Simulation summary

Calculations on an O atom (neighbours Zn at 1.86 Å (which has 4 O), Zn at 1.91 Å (4 O), In at 2.05 Å (3 O); 5.09 Å from the defect) at an O vacancy holding one H (charge 0; as H on metal; the missing O was bonded to 1 Ga and 2 Zn; nearest metals Ga at 1.7 Å, Zn at 2.8 Å, Zn at 2.8 Å, In at 3.0 Å and In at 3.6 Å) in low-density a-InGaZnO$_4$ model with ρ = 4.75 g·cm⁻³ with HSE06 on r²SCAN geometries (remark: a learned potential made the glass; this form is never the stable one in HSE06) yield a s-orbital spin population in the atom's PAW sphere of 0.007 electrons and a p-orbital spin population in the atom's PAW sphere of 0.054 electrons.